Simulation summary

When intermetallic Y3Ni8Ga in R3m is calculated with r2SCAN, the formation energy per atom is -0.37 eV atom⁻¹.
When intermetallic WMnFe4 in F-43m is calculated with r2SCAN, the formation energy per atom is 0.08 eV atom⁻¹.
We ran r2SCAN on Mg2HfPt3 in P-3m1 and found that its formation energy per atom is -1.00 eV atom⁻¹.
We ran r2SCAN on Ni2VS4 (nickel vanadium sulfide) in Imma and found that its formation energy per atom is -0.74 eV atom⁻¹.
When intermetallic NiCu3 in Cmmm is calculated with r2SCAN, the formation energy per atom is 0.02 eV atom⁻¹.
We ran r2SCAN on Ca2CuIn3 in Pmm2 and found that its formation energy per atom is -0.44 eV atom⁻¹.
We ran r2SCAN+rVV10 on Rb2PtBr2Cl4 in I4/mmm and found that its formation energy per atom is -1.43 eV atom⁻¹.
We ran r2SCAN on La2Ag2Ga3 in C2/m and found that its formation energy per atom is -0.48 eV atom⁻¹.
We ran r2SCAN on intermetallic La5Ag in P4/mmm and found that its formation energy per atom is -0.10 eV atom⁻¹.
We ran r2SCAN+rVV10 on TlAg2SbCl6 in R-3 and found that its formation energy per atom is -0.90 eV atom⁻¹.
When intermetallic Co14NiPd in Amm2 is calculated with r2SCAN, the formation energy per atom is 0.04 eV atom⁻¹.
When MnGa2SeS3 in P1 is calculated with r2SCAN, the formation energy per atom is -0.88 eV atom⁻¹.
When CsK2GaSb2 in Ibam is calculated with r2SCAN+rVV10, the formation energy per atom is -0.52 eV atom⁻¹.
We ran r2SCAN on RbAu2F7 (rubidium gold fluoride) in C2/c and found that its formation energy per atom is -1.63 eV atom⁻¹.
When intermetallic Sr2AgZn in Fm-3m is calculated with r2SCAN, the formation energy per atom is -0.18 eV atom⁻¹.
When intermetallic Y2ZnGa3 in Pmm2 is calculated with r2SCAN, the formation energy per atom is -0.69 eV atom⁻¹.